DFT results

| formula | space group | system | theory | result |
|---|---|---|---|---|
| NbSe2Br2 | C2/m | +2.4% biaxial strain in the (001) plane | HSE06@PBE | computed minimum direct band gap 1.272 eV |
| Ga2AlAs3 | P3m1 | - | PBE | computed electronic band gap 0.52 eV |